* amorphous In-Ga-Zn oxide (In:Ga:Zn = 3:1:1), O atom (neighbours Ga at 1.88 Å (which has 5 O), Zn at 1.95 Å (4 O), In at 2.11 Å (6 O); 2.21 Å from the defect) at an O vacancy (charge +2; the missing O was bonded to 1 In and 2 Ga; nearest metals Ga at 2.1 Å, Ga at 2.2 Å, In at 2.8 Å, In at 3.4 Å and In at 3.5 Å), 1 eV broadening, energy scale calibrated to ZnO's measured peak: r²SCAN with half a core hole (remark: such values missed their lab check; a learned potential made the glass) onset of the O K-edge absorption (where the cross-section reaches 0.25 Mb) 531.96 eV, centroid of the O K-edge absorption (over 528 to 548 eV) 538.70 eV, peak energy of the O K-edge absorption (1st of 2 peaks) 533.7 eV, peak energy of the O K-edge absorption (2nd of 2 peaks) 539.5 eV
* amorphous Ga-Zn-O with Ga:Zn = 1:5, O atom (neighbours Ga at 1.87 Å (which has 4 O), Zn at 1.89 Å (3 O), Zn at 1.99 Å (4 O), Zn at 2.37 Å (4 O); 2.66 Å from the defect) at an O vacancy (charge +2; the missing O was bonded to 1 Ga and 2 Zn; nearest metals Zn at 2.2 Å, Zn at 2.3 Å, Ga at 2.7 Å, Ga at 3.1 Å and Zn at 3.3 Å), spectral broadening 1 eV, measured ZnO peak used as the energy calibration standard: r²SCAN with half a core hole (remark: such values missed their lab check; a learned potential made the glass; includes a lasting rearrangement of the glass) onset of the O K-edge absorption (where the cross-section reaches 0.25 Mb) 532.06 eV, centroid of the O K-edge absorption (over 528 to 548 eV) 539.15 eV, peak energy of the O K-edge absorption (1st of 3 peaks) 534.7 eV, peak energy of the O K-edge absorption (2nd of 3 peaks) 538.0 eV, peak energy of the O K-edge absorption (3rd of 3 peaks) 542.1 eV